DFT results

Crystal  Symmetry  System  lab value  Theory  Formation energy [eV/atom]
MgZrN2  R-3m  -  -  DFT (r2SCAN)  -1.61
Ba3O2  I4_1md  -  -  DFT (r2SCAN)  -2.15
Cr2O4Si  Fddd  -  -  DFT (r2SCAN)  -2.34
AsTiZr  Pnma  -  -  r2SCAN+rVV10  -1.12
BMoNdO6  P2_1/c  -  -  DFT (r2SCAN)  -2.79
As5Sc6Te  C2/m  -  -  r2SCAN+rVV10  -1.59
Ca4Pd4Si3  C2/c  -  -  DFT (r2SCAN)  -0.84
AcAu  Cmcm  no spin  -  DFT (r2SCAN)  -0.90
Al7O48OsY24  Cm  -  -  PBE0  -3.49
AgCuGeS4Zn  I-4  -  -  hybrid DFT (HSE06)  -0.51
Ca7CuF48Nb8  P-1  -  -  DFT (r2SCAN)  -3.52
Pd16O  I-43m  -  -  DFT (r2SCAN)  0.04
C15 HfW2  Fd-3m  -  -  DFT (r2SCAN)  -0.17
AsN24Nb7Zn16  Pm  -  -  r2SCANh  -0.57
La3S6Sb  Cmc2_1  -  -  r2SCAN+rVV10  -1.94
α-FeNaO2  -  -  formation enthalpy = -698 kJ/mol, or -1.81 eV/atom (trigonal, 298 K)  r2SCAN+U  -1.80
CuK2Se4Ta  Fddd  -  -  DFT (r2SCAN)  -1.11
Si3Y4  I-43d  -  -  revTPSS  -0.83
C7F8GeN8S8Sn8  Cm  no spin  -  HSE06+D3  -0.53
BiS3Y  P2_1/m  -  -  r2SCAN+rVV10  -1.38
Ag2Pd  C2/m  -  -  DFT (r2SCAN)  -0.07
Rh2Sb2Sr  P4/nmm  -  -  r2SCAN+rVV10  -0.78
O4ScW  P-1  -  -  DFT (r2SCAN)  -2.89
Sr3Ga2As4  C2/c  -  -  DFT (r2SCAN)  -1.06